Simulation summary

BaLa₂Co₃O₉ (space group P3̄) by r2SCAN+U → Ba 5p PDOS per atom integrated over occupied states 5.9, mean energy of the filled barium 5p states measured from the Fermi level -10.22 eV, La 5d PDOS per atom integrated over occupied states 1.1, mean energy of the filled lanthanum 5d states measured from the Fermi level -2.94 eV, La 4f PDOS per atom integrated over occupied states 0.2, mean energy of the filled lanthanum 4f states measured from the Fermi level -1.99 eV
NbCrCo (space group Amm2) by r²SCAN → Nb 4d PDOS per atom integrated over occupied states 4.3, mean energy of the filled niobium 4d states measured from the Fermi level -2.36 eV, Cr 3d PDOS per atom integrated over occupied states 5.2, mean energy of the filled chromium 3d states measured from the Fermi level -2.05 eV, Co 3d PDOS per atom integrated over occupied states 7.7, mean energy of the filled cobalt 3d states measured from the Fermi level -2.59 eV
NaPdO(AsO₄) (space group C2/c) by r²SCAN → O 2p PDOS per atom integrated over occupied states 4.9, mean energy of the filled oxygen 2p states measured from the Fermi level -4.19 eV
MgGe(PO₄)₂ (space group C2/m) by r²SCAN → O 2p PDOS per atom integrated over occupied states 5.1, DOS-weighted average of E − E_VBM over occupied O 2p states -3.38 eV
Rh₃CuIn₂ (space group P4/mmm) by r²SCAN → In 5p PDOS per atom integrated over occupied states 2.0, mean energy of the filled indium 5p states measured from the Fermi level -3.89 eV
TaRu6In5 (space group Cmmm) by r²SCAN → Ta 5d PDOS per atom integrated over occupied states 3.6, mean energy of the filled tantalum 5d states measured from the Fermi level -2.84 eV, Ru 4d PDOS per atom integrated over occupied states 7.5, mean energy of the filled ruthenium 4d states measured from the Fermi level -1.80 eV, In 5s PDOS per atom integrated over occupied states 0.9, mean energy of the filled indium 5s states measured from the Fermi level -6.50 eV
C12H11N5O2S (space group Pc) by r2SCAN+rVV10 → C 2p PDOS per atom integrated over occupied states 2.7, DOS-weighted average of E − E_VBM over occupied C 2p states -5.36 eV, H 1s PDOS per atom integrated over occupied states 0.6, DOS-weighted average of E − E_VBM over occupied H 1s states -6.64 eV, O 2p PDOS per atom integrated over occupied states 4.4, DOS-weighted average of E − E_VBM over occupied O 2p states -4.11 eV
Ca₂Cu₂In (space group Immm) by r²SCAN → Cu 3d PDOS per atom integrated over occupied states 9.8, mean energy of the filled copper 3d states measured from the Fermi level -2.97 eV, In 5s PDOS per atom integrated over occupied states 1.6, mean energy of the filled indium 5s states measured from the Fermi level -5.54 eV, In 5p PDOS per atom integrated over occupied states 3.4, mean energy of the filled indium 5p states measured from the Fermi level -1.82 eV
Hf2Pt2Sn (space group P4/mbm) by r²SCAN → Sn 5p PDOS per atom integrated over occupied states 2.9, mean energy of the filled tin 5p states measured from the Fermi level -3.78 eV
Sr3Mg2Sb4 (space group C2/m) by r2SCAN+rVV10 → Sb 5s PDOS per atom integrated over occupied states 1.8, mean energy of the filled antimony 5s states measured from the Fermi level -8.90 eV, Sb 5p PDOS per atom integrated over occupied states 4.7, mean energy of the filled antimony 5p states measured from the Fermi level -1.99 eV
Y6CTe2 (space group P21/c) by r2SCAN+rVV10 → Y 4d PDOS per atom integrated over occupied states 2.1, C 2p PDOS per atom integrated over occupied states 3.3, mean energy of the filled carbon 2p states measured from the Fermi level -2.40 eV, Te 5s PDOS per atom integrated over occupied states 1.6, mean energy of the filled tellurium 5s states measured from the Fermi level -12.80 eV, Te 5p PDOS per atom integrated over occupied states 4.3
C₂₄H₂₆N₂O₂Si₂ (space group P1̄) by r2SCAN+rVV10 → C 2p PDOS per atom integrated over occupied states 2.9, DOS-weighted average of E − E_VBM over occupied C 2p states -4.29 eV, O 2p PDOS per atom integrated over occupied states 4.1, DOS-weighted average of E − E_VBM over occupied O 2p states -5.88 eV
Sc₂FeB₆ (space group Pbam) by r²SCAN → Sc 3d PDOS per atom integrated over occupied states 1.8, mean energy of the filled scandium 3d states measured from the Fermi level -3.58 eV, Fe 3d PDOS per atom integrated over occupied states 6.8, mean energy of the filled iron 3d states measured from the Fermi level -2.36 eV, B 2p PDOS per atom integrated over occupied states 2.6, mean energy of the filled boron 2p states measured from the Fermi level -4.75 eV
RbMnNpO₆ (space group P312) by r2SCAN+U → Np 5f PDOS per atom integrated over occupied states 3.5, DOS-weighted average of E − E_VBM over occupied Np 5f states -2.19 eV, O 2p PDOS per atom integrated over occupied states 4.6, DOS-weighted average of E − E_VBM over occupied O 2p states -2.54 eV
C₄H₂Cl₂N₄O₂ (space group C2/c) by r2SCAN+rVV10 → N 2p PDOS per atom integrated over occupied states 3.3, DOS-weighted average of E − E_VBM over occupied N 2p states -4.70 eV, Cl 3p PDOS per atom integrated over occupied states 5.0, DOS-weighted average of E − E_VBM over occupied Cl 3p states -2.78 eV
SrCaBr₄ (space group P2/m) by r2SCAN+rVV10 → Br 4p PDOS per atom integrated over occupied states 5.7, DOS-weighted average of E − E_VBM over occupied Br 4p states -1.27 eV
UNi₂As₂ (space group P4/nmm) by r²SCAN → U 6d PDOS per atom integrated over occupied states 2.7, U 5f PDOS per atom integrated over occupied states 3.1, mean energy of the filled uranium 5f states measured from the Fermi level -0.53 eV, Ni 3d PDOS per atom integrated over occupied states 8.9, mean energy of the filled nickel 3d states measured from the Fermi level -2.25 eV, As 4s PDOS per atom integrated over occupied states 1.5
Ba₂BiSbO₆ (space group R3̄) by r²SCAN → Sb 5s PDOS per atom integrated over occupied states 0.7, DOS-weighted average of E − E_VBM over occupied Sb 5s states -8.32 eV, Sb 5p PDOS per atom integrated over occupied states 1.1, DOS-weighted average of E − E_VBM over occupied Sb 5p states -5.00 eV, O 2p PDOS per atom integrated over occupied states 5.2, DOS-weighted average of E − E_VBM over occupied O 2p states -2.71 eV
NiTi(PO₄)₂ (space group P2₁/m) by r2SCAN+U → Ni 3d PDOS per atom integrated over occupied states 8.2, DOS-weighted average of E − E_VBM over occupied Ni 3d states -2.28 eV, Ti 3d PDOS per atom integrated over occupied states 1.9, DOS-weighted average of E − E_VBM over occupied Ti 3d states -3.86 eV, P 3p PDOS per atom integrated over occupied states 1.0, DOS-weighted average of E − E_VBM over occupied P 3p states -5.37 eV
MnIn₂F₈ (space group C2/m) by r2SCAN+U → Mn 3d PDOS per atom integrated over occupied states 5.1, DOS-weighted average of E − E_VBM over occupied Mn 3d states -1.81 eV, In 5s PDOS per atom integrated over occupied states 0.4, DOS-weighted average of E − E_VBM over occupied In 5s states -7.08 eV, In 5p PDOS per atom integrated over occupied states 0.5, DOS-weighted average of E − E_VBM over occupied In 5p states -5.44 eV
ZnTiNb₂O₈ (space group P2) by r²SCAN → O 2p PDOS per atom integrated over occupied states 4.9, DOS-weighted average of E − E_VBM over occupied O 2p states -2.51 eV
Ho3GaO6 (space group Cmc21) by r²SCAN → Ho 5d PDOS per atom integrated over occupied states 1.2, DOS-weighted average of E − E_VBM over occupied Ho 5d states -2.37 eV, Ga 4s PDOS per atom integrated over occupied states 0.5, DOS-weighted average of E − E_VBM over occupied Ga 4s states -5.19 eV, Ga 4p PDOS per atom integrated over occupied states 0.8, DOS-weighted average of E − E_VBM over occupied Ga 4p states -3.10 eV
La₃NiGa₃ (space group C2/m) by r²SCAN → La 5d PDOS per atom integrated over occupied states 2.1, mean energy of the filled lanthanum 5d states measured from the Fermi level -1.69 eV, La 4f PDOS per atom integrated over occupied states 0.1, mean energy of the filled lanthanum 4f states measured from the Fermi level -1.10 eV, Ni 3d PDOS per atom integrated over occupied states 8.8, mean energy of the filled nickel 3d states measured from the Fermi level -1.75 eV
CrAl (space group Fd3̄m) by r²SCAN → Cr 3d PDOS per atom integrated over occupied states 5.2, DOS-weighted average of E − E_VBM over occupied Cr 3d states -1.93 eV, Al 3p PDOS per atom integrated over occupied states 2.4, DOS-weighted average of E − E_VBM over occupied Al 3p states -3.70 eV
Na₄CuIn₃O₈ (space group C2/m) by r²SCAN → Cu 3d PDOS per atom integrated over occupied states 9.1, DOS-weighted average of E − E_VBM over occupied Cu 3d states -2.76 eV, In 5s PDOS per atom integrated over occupied states 0.6, DOS-weighted average of E − E_VBM over occupied In 5s states -4.66 eV, In 5p PDOS per atom integrated over occupied states 0.7, DOS-weighted average of E − E_VBM over occupied In 5p states -3.04 eV
NdCuGa₃ (space group I4mm) by r²SCAN → Nd 5d PDOS per atom integrated over occupied states 2.3, mean energy of the filled neodymium 5d states measured from the Fermi level -2.39 eV, Cu 3d PDOS per atom integrated over occupied states 9.7, mean energy of the filled copper 3d states measured from the Fermi level -3.66 eV, Ga 4s PDOS per atom integrated over occupied states 1.1, mean energy of the filled gallium 4s states measured from the Fermi level -6.61 eV
SrAg₄Zn₂ (space group I4/mmm) by r²SCAN → Ag 4d PDOS per atom integrated over occupied states 9.9, mean energy of the filled silver 4d states measured from the Fermi level -5.13 eV, Zn 3d PDOS per atom integrated over occupied states 10, mean energy of the filled zinc 3d states measured from the Fermi level -7.51 eV
Ba₂InGaO₅ (space group Cmc2₁) by r²SCAN → Ba 5p PDOS per atom integrated over occupied states 5.9, DOS-weighted average of E − E_VBM over occupied Ba 5p states -10.31 eV, In 5s PDOS per atom integrated over occupied states 0.7, DOS-weighted average of E − E_VBM over occupied In 5s states -4.39 eV, In 5p PDOS per atom integrated over occupied states 0.8, DOS-weighted average of E − E_VBM over occupied In 5p states -2.37 eV
Zr₃PdPt₂Ga₂Al (space group Amm2) by r²SCAN → Ga 4s PDOS per atom integrated over occupied states 1.2, mean energy of the filled gallium 4s states measured from the Fermi level -7.15 eV, Ga 4p PDOS per atom integrated over occupied states 2.4, mean energy of the filled gallium 4p states measured from the Fermi level -3.19 eV, Al 3p PDOS per atom integrated over occupied states 2.3, mean energy of the filled aluminum 3p states measured from the Fermi level -3.26 eV
Cs₃KAu₂Bi₂ (space group Pm) by r2SCAN+rVV10 → Bi 6s PDOS per atom integrated over occupied states 1.8, DOS-weighted average of E − E_VBM over occupied Bi 6s states -10.20 eV, Bi 6p PDOS per atom integrated over occupied states 4.3, DOS-weighted average of E − E_VBM over occupied Bi 6p states -1.30 eV
paraelectric BaAl₂O₄ by r²SCAN → Ba 5p PDOS per atom integrated over occupied states 5.9, DOS-weighted average of E − E_VBM over occupied Ba 5p states -10.48 eV, Al 3p PDOS per atom integrated over occupied states 0.7, DOS-weighted average of E − E_VBM over occupied Al 3p states -2.86 eV, O 2p PDOS per atom integrated over occupied states 5.3, DOS-weighted average of E − E_VBM over occupied O 2p states -1.82 eV
C10H6Cl2N2S2 (space group P-1) by r2SCAN+rVV10 → C 2p PDOS per atom integrated over occupied states 2.6, DOS-weighted average of E − E_VBM over occupied C 2p states -5.38 eV, H 1s PDOS per atom integrated over occupied states 0.7, DOS-weighted average of E − E_VBM over occupied H 1s states -6.09 eV, N 2p PDOS per atom integrated over occupied states 3.5, DOS-weighted average of E − E_VBM over occupied N 2p states -3.81 eV